DFT results

We ran PBE on a (10-10)-oriented surface of chromium iron telluride CrFeTe2 [No. 164] (d_slab = 3.5 Å) and found that its work function is 4.21 eV.